Calculated properties

When the He interstitial in titanium aluminide (TiAl) (P4/mmm) (most stable site, He next to 1 Ti and 4 Al) is calculated with DFT-r2SCAN (remark: run without spin, though r2SCAN would give the crystal moments), the vibrational energy ħω of He in the fixed host (lowest of three modes) is 63 meV, the vibrational energy ħω of He in the fixed host (middle of three modes) is 63 meV and the vibrational energy ħω of He in the fixed host (highest of three modes) is 96 meV.